| formula | symmetry | theory | result |
|---|---|---|---|
| platinum nickel silicide PtNiSi | #129 | r²SCAN | density of states within about 0.4 eV of the Fermi level 0.152 states/eV per atom |
| Ga5AlP4As2 | P3m1 | GGA-PBEsol | transverse speed of sound in a polycrystal 3.314 km/s; elastic Debye temperature 395.1 K |